DFT results

According to r2SCAN+D4, Nb2CBi2 [R-3m] has a formation energy per atom of -0.33 eV per atom.
According to r2SCAN, Dy2Ir3Al9 [Cmcm] has a formation energy per atom of -0.95 eV per atom.
According to PBE0, In8Sc7AuF48 [R-3] has a formation energy per atom of -3.22 eV per atom.
According to r2SCAN, Sn4Ni3Th3 [I-43d] has a formation energy per atom of -0.64 eV per atom.
According to r2SCAN+U+rVV10, Mg2GeO4 [Fd-3m] has a formation energy per atom of -2.66 eV per atom.
According to HSE06, Ta3LaO9 [P2_1/m] has a formation energy per atom of -3.01 eV per atom.
At the r2SCAN+rVV10 level, In3CuSb2Te2 [Cm] shows a formation energy per atom of -0.24 eV per atom.
According to r2SCAN, Bi16CrSn15O56 [P-1] has a formation energy per atom of -1.62 eV per atom.
According to r2SCAN+rVV10, La2LiGe3 [Fmmm] has a formation energy per atom of -0.85 eV per atom.
According to r2SCAN, Pd2CsTe3 [P-3m1] has a formation energy per atom of -0.66 eV per atom.
According to LDA, La4Pd3Cu [Pmm2] has a formation energy per atom of -0.60 eV per atom.
According to r2SCAN, Pd4Sr3Sb4 [Immm] has a formation energy per atom of -0.93 eV per atom.
According to r2SCAN, ZnNi15Si24 [P3m1] has a formation energy per atom of -0.34 eV per atom.
At the r2SCAN level, Mg5BaGe2 [Immm] shows a formation energy per atom of -0.35 eV per atom.
According to r2SCAN+rVV10, stannite CdCu2GeTe4 has a formation energy per atom of -0.20 eV per atom.
According to r2SCAN, VNi15Al4 [P4/mmm] has a formation energy per atom of -0.40 eV per atom.